Relaxed structures from a DFT study of CH3 adsorbed on Mo/Si-terminated tetragonal MoSi2(110)

They can include metastable forms and reference structures, such as a clean host or a free molecule. Learned potentials proposed many of the starting structures, and made any amorphous part.

A slab (CH3Mo28Si56), relaxed in rev-vdW-DF2 with the first 42 atoms held:
88
Lattice="12.0174 0 0 -6.0044 10.4182 0 0 0 22.5" pbc="T T F"
Si 10.746 0.245 6
Mo 8.155 0.744 6
Si 5.564 1.243 6
Si 3.021 1.733 6
Mo 0.43 2.232 6
Si 9.857 2.732 6
Si 7.314 3.222 6
Mo 4.723 3.721 6
Si 2.132 4.22 6
Si -0.411 4.71 6
Mo -3.002 5.209 6
Si 6.424 5.708 6
Si 3.881 6.198 6
Mo 1.29 6.697 6
Si -1.301 7.197 6
Si -3.844 7.686 6
Mo 5.583 8.186 6
Si 2.992 8.685 6
Si 0.449 9.175 6
Mo -2.142 9.674 6
Si -4.733 10.173 6
Mo 0 0 8.274
Si 9.426 0.499 8.274
Si 6.884 0.989 8.274
Mo 4.293 1.488 8.274
Si 1.702 1.988 8.274
Si -0.841 2.477 8.274
Mo 8.585 2.977 8.274
Si 5.994 3.476 8.274
Si 3.451 3.966 8.274
Mo 0.86 4.465 8.274
Si -1.731 4.964 8.274
Si 7.744 5.454 8.274
Mo 5.153 5.953 8.274
Si 2.562 6.452 8.274
Si 0.019 6.942 8.274
Mo -2.572 7.441 8.274
Si 6.854 7.941 8.274
Si 4.312 8.431 8.274
Mo 1.721 8.93 8.274
Si -0.871 9.429 8.274
Si -3.413 9.919 8.274
Mo 8.152 0.733 10.528
Mo 0.43 2.231 10.515
Mo 4.723 3.721 10.516
Mo -3.002 5.211 10.516
Mo 1.292 6.709 10.528
Mo 5.585 8.185 10.519
Mo -2.144 9.674 10.519
Si 10.748 0.245 10.566
Si 5.565 1.244 10.568
Si 3.021 1.732 10.569
Si 9.858 2.734 10.564
Si 7.313 3.224 10.565
Si 2.133 4.217 10.564
Si -0.412 4.708 10.564
Si 6.424 5.709 10.57
Si 3.882 6.198 10.566
Si -1.302 7.196 10.568
Si -3.844 7.686 10.572
Si 2.994 8.684 10.585
Si 0.448 9.174 10.584
Si -4.732 10.173 10.573
Mo -0.003 0.005 12.722
Mo 4.297 1.485 12.719
Mo 8.585 2.98 12.71
Mo 0.862 4.463 12.71
Mo 5.147 5.954 12.72
Mo -2.57 7.438 12.721
Si 9.41 0.529 12.816
Si 6.913 1.013 12.829
Si 1.683 1.984 12.821
Si -0.821 2.477 12.825
Si 5.974 3.477 12.826
Si 3.471 3.962 12.825
Si -1.749 4.967 12.824
Si 7.763 5.458 12.822
Si 2.537 6.425 12.818
Si 0.04 6.917 12.827
Si 6.825 7.946 12.843
Si 4.342 8.431 12.815
Mo 1.723 8.931 12.834
Si -0.906 9.429 12.81
Si -3.387 9.913 12.841
C 1.708 8.945 15.094
H 1.786 7.926 15.501
H 0.773 9.384 15.475
H 2.541 9.537 15.499

A slab (CH3Mo28Si56), relaxed in rev-vdW-DF2 with the first 42 atoms held:
88
Lattice="12.0174 0 0 -6.0044 10.4182 0 0 0 22.5" pbc="T T F"
Si 10.746 0.245 6
Mo 8.155 0.744 6
Si 5.564 1.243 6
Si 3.021 1.733 6
Mo 0.43 2.232 6
Si 9.857 2.732 6
Si 7.314 3.222 6
Mo 4.723 3.721 6
Si 2.132 4.22 6
Si -0.411 4.71 6
Mo -3.002 5.209 6
Si 6.424 5.708 6
Si 3.881 6.198 6
Mo 1.29 6.697 6
Si -1.301 7.197 6
Si -3.844 7.686 6
Mo 5.583 8.186 6
Si 2.992 8.685 6
Si 0.449 9.175 6
Mo -2.142 9.674 6
Si -4.733 10.173 6
Mo 0 0 8.274
Si 9.426 0.499 8.274
Si 6.884 0.989 8.274
Mo 4.293 1.488 8.274
Si 1.702 1.988 8.274
Si -0.841 2.477 8.274
Mo 8.585 2.977 8.274
Si 5.994 3.476 8.274
Si 3.451 3.966 8.274
Mo 0.86 4.465 8.274
Si -1.731 4.964 8.274
Si 7.744 5.454 8.274
Mo 5.153 5.953 8.274
Si 2.562 6.452 8.274
Si 0.019 6.942 8.274
Mo -2.572 7.441 8.274
Si 6.854 7.941 8.274
Si 4.312 8.431 8.274
Mo 1.721 8.93 8.274
Si -0.871 9.429 8.274
Si -3.413 9.919 8.274
Mo 8.159 0.746 10.521
Mo 0.433 2.234 10.51
Mo 4.725 3.72 10.518
Mo -3.003 5.21 10.521
Mo 1.282 6.695 10.505
Mo 5.58 8.183 10.546
Mo -2.134 9.677 10.506
Si 10.747 0.238 10.58
Si 5.57 1.246 10.565
Si 3.019 1.734 10.568
Si 9.857 2.73 10.57
Si 7.315 3.222 10.572
Si 2.133 4.22 10.566
Si -0.416 4.707 10.565
Si 6.424 5.707 10.587
Si 3.885 6.197 10.579
Si -1.296 7.198 10.562
Si -3.84 7.686 10.555
Si 2.994 8.678 10.578
Si 0.448 9.179 10.56
Si -4.729 10.179 10.56
Mo 0.022 0.014 12.719
Mo 4.301 1.493 12.714
Mo 8.587 2.975 12.731
Mo 0.851 4.464 12.714
Mo -2.564 7.456 12.709
Mo 1.709 8.925 12.707
Si 9.415 0.483 12.841
Si 6.907 0.984 12.816
Si 1.683 2.005 12.82
Si -0.812 2.474 12.81
Si 5.971 3.499 12.822
Si 3.465 3.965 12.822
Si -1.77 4.978 12.827
Mo 5.13 5.932 12.764
Si 2.51 6.462 12.768
Si 0.032 6.934 12.816
Si 6.912 7.995 12.773
Si -0.886 9.431 12.819
Si -3.37 9.934 12.806
Si 7.766 5.458 12.852
Si 4.31 8.474 13.069
H 5.045 6.488 14.76
C 4.616 7.559 14.768
H 3.658 7.457 15.303
H 5.351 8.099 15.384

A slab (CH3Mo28Si56), relaxed in rev-vdW-DF2 with the first 42 atoms held:
88
Lattice="12.0174 0 0 -6.0044 10.4182 0 0 0 22.5" pbc="T T F"
Si 10.746 0.245 6
Mo 8.155 0.744 6
Si 5.564 1.243 6
Si 3.021 1.733 6
Mo 0.43 2.232 6
Si 9.857 2.732 6
Si 7.314 3.222 6
Mo 4.723 3.721 6
Si 2.132 4.22 6
Si -0.411 4.71 6
Mo -3.002 5.209 6
Si 6.424 5.708 6
Si 3.881 6.198 6
Mo 1.29 6.697 6
Si -1.301 7.197 6
Si -3.844 7.686 6
Mo 5.583 8.186 6
Si 2.992 8.685 6
Si 0.449 9.175 6
Mo -2.142 9.674 6
Si -4.733 10.173 6
Mo 0 0 8.274
Si 9.426 0.499 8.274
Si 6.884 0.989 8.274
Mo 4.293 1.488 8.274
Si 1.702 1.988 8.274
Si -0.841 2.477 8.274
Mo 8.585 2.977 8.274
Si 5.994 3.476 8.274
Si 3.451 3.966 8.274
Mo 0.86 4.465 8.274
Si -1.731 4.964 8.274
Si 7.744 5.454 8.274
Mo 5.153 5.953 8.274
Si 2.562 6.452 8.274
Si 0.019 6.942 8.274
Mo -2.572 7.441 8.274
Si 6.854 7.941 8.274
Si 4.312 8.431 8.274
Mo 1.721 8.93 8.274
Si -0.871 9.429 8.274
Si -3.413 9.919 8.274
Mo 8.15 0.751 10.513
Mo 0.426 2.231 10.51
Mo 4.728 3.726 10.525
Mo -3.002 5.208 10.511
Mo 1.272 6.701 10.506
Mo 5.586 8.178 10.524
Mo -2.149 9.672 10.516
Si 10.741 0.246 10.56
Si 5.564 1.242 10.569
Si 3.017 1.731 10.562
Si 9.857 2.737 10.568
Si 7.309 3.226 10.576
Si 2.124 4.234 10.56
Si -0.41 4.71 10.569
Si 6.431 5.706 10.559
Si 3.862 6.202 10.627
Si -1.297 7.194 10.574
Si -3.845 7.684 10.579
Si 2.979 8.675 10.562
Si 0.448 9.176 10.567
Si -4.735 10.17 10.564
Mo 12.011 0.004 12.711
Mo 4.287 1.481 12.717
Mo 8.586 2.987 12.722
Mo 0.872 4.453 12.718
Mo -2.569 7.435 12.729
Mo 1.729 8.938 12.717
Si 9.411 0.519 12.806
Si 6.908 0.99 12.826
Si 1.684 1.969 12.806
Si -0.814 2.486 12.816
Si 5.956 3.47 12.85
Si 3.443 3.95 12.762
Si -1.749 4.97 12.809
Si 7.752 5.46 12.806
Mo 5.143 5.958 12.766
Si 4.307 8.455 12.764
Si -0.886 9.422 12.803
Si -3.396 9.908 12.819
Si 0.109 6.925 12.851
Si 6.822 7.953 12.851
Si 2.568 6.455 13.251
H 4.708 6.044 14.835
C 3.581 6.259 14.911
H 3.197 5.408 15.496
H 3.538 7.187 15.501
